DFT results

Compound	Case	Functional	Remark	Result
chlorinated monoclinic HfO2(-111), with 9.2 Cl per nm²	ligand transfer Cl* + Hacac → acac* + HCl, which hands acac to a top Hf atom (originally bonded to 4 O and 3 Cl), 1.31 nm² cell	rev-vdW-DF2//r2SCAN+rVV10	r2SCAN+rVV10 missed its lab check on barriers; a far lower form of the product probably exists; a higher saddle may lie on the way; a lower path may exist; includes the strain of a crowded layer	reverse reaction barrier with the products still adsorbed 0.81 eV
(101)-oriented alpha-cristobalite SiO₂ with 4.9 Q3 Si-OH surface sites per nm²	those unreacted O-H bonds that were held in place (7 per cell) around the step O-MoCl4* + AlEt3 → O-MoEtCl3* + AlEt2Cl (earlier: MoCl5 binds at O-H and loses Cl as HCl), 1.6 nm² per periodic cell	finite-field PBEsol	not checked against measurements; another conformer than in r2SCAN+rVV10; the product may have lower forms; each bond is taken as a local mode	total IR intensity of their stretching modes after the reaction step (electric field normal to the surface) 310 km/mol
p(2×2) asymmetric-dimer reconstruction of clean Ge(100)	C atom (in C8H24N4Ta; bonded to 3 H and N; one of 8 alike) of reacted Ta(NMe2)5 (split into C8H24N4Ta (on Ge) and C2H6N (on Ge)), adsorbate coverage of 0.78 per nm²	r2SCAN on r2SCAN+rVV10 geometries	other products may be lower	Bader atomic charge q(C) in the electronic ground state 0.39 e; Bader charge on core-ionised C, counting the hole's positive charge -0.76 e; gain in QTAIM electron population of the adsorbate due to the core hole (exaggerates the charge transfer) 0.29; CLS_max − CLS_min for C 1s over like atoms (initial state) 0.48 eV